{"compound": "an As vacancy with added Cl near the interface of Al2O3 on As-terminated In0.5Ga0.5As(001)", "system": "1.1 Å into the In0.5Ga0.5As from interface 1, the upper As-terminated (001) face of In0.5Ga0.5As against Al2O3", "method": "TASK", "remark": "one site in one model; a metastable level in HSE06; includes a wider rearrangement of the stack; its depth differs with its charge; the same calculation in HSE06 missed its lab check", "(+1/0) charge transition level above the VBM of In0.5Ga0.5As [eV]": 0.41}